{"compound": "H-terminated Si(110) (one H per top-layer Si atom)", "system": "(dimethylamino)trimethylsilane adsorbed, simulation cell cross-section 1.25 nm²", "method": "rev-vdW-DF2//r2SCAN+rVV10", "remark": "not checked against measurements", "molecular adsorption energy, E(surface + molecule) − E(surface) − E(molecule) [eV]": -0.44}
{"compound": "β-Si3N4(0001) with 6.0 OH and 6.0 NH per nm², carrying the product of O-H* + MoCl5 → O-MoCl4* + HCl", "system": "H2 adsorbed, simulation cell cross-section 1.50 nm²", "method": "rev-vdW-DF2//r2SCAN+rVV10", "remark": "not checked against measurements; the precursor's own reaction is doubtful; the slab has a lower form", "molecular adsorption energy, E(surface + molecule) − E(surface) − E(molecule) [eV]": -0.03}